DFT results

At the PBEsol level, ordered FeTe0.25Se0.75S [Cm, No. 8] shows an energy relative to the composition-weighted average of FeSeS and FeTeS in their P2/m forms of 12.95 meV atom⁻¹.